DFT results

r2SCAN gives a neutral As vacancy (site 3 of 4) in Ga₄AlPAs₄ (#1) (30-atom cell, from the pure elements) (remark: doubtful: it includes the strain energy of another functional's geometry) a formation energy of 3.8 eV.